Simulation summary

Within PBEsol, GaAlP2 (P-4m2) is found to have an a of 3.858 Å, a c-axis length of 5.452 Å, a crystal density of 3.246 g/cm3, a nearest-neighbor distance averaged over all atoms of 2.361 Å, a distance from aluminum to the closest atom in its first coordination shell of 2.363 Å and a longest center-to-vertex distance in the Al coordination polyhedron of 2.363 Å.
Within r²SCAN, Ag2CoFeF7 (Ima2) is found to have a magnetic moment of 0.18 Bohr magnetons per atom.
hexagonal WS3 (No. 191) (at 4 GPa) was studied in PET-OMAD-S (machine-learned potential), where its atomic volume equals 25.7 Å³ per atom.
alpha-V2O5 (+0.5% biaxial strain in the (100) plane) was studied in PBEsol, where its hole effective mass (harmonic mean over directions) equals 3.066 mₑ, its strain energy equals 0.131 meV per atom and its mean in-plane stress σ∥ (positive = tensile) equals 0.508 GPa.